1. As2Se3 [C2/m], -1% biaxial strain in the (100) plane: PET-OMat-S+D3(BJ) (machine-learned potential) (remark: without LO-TO splitting) ω_max(Γ) 248 1/cm
2. 1T-SnSe₂ [P3̄m1, #164], -1% uniaxial strain parallel to [11̄00]: rev-vdW-DF2 (remark: without LO-TO splitting) ω_max(Γ) 231 1/cm